First-principles data

We ran r²SCAN on a random solid solution of Ag0.25Hf0.75 (space group P63/mmc) and found that its mixing energy is 81.4 meV atom⁻¹, its regular solution parameter Ω is 0.434 eV per shared site, its mass density is 12.78 g/cm³ and its deviation from Vegard's law, (V − V_Vegard)/V_Vegard is -0.5 %.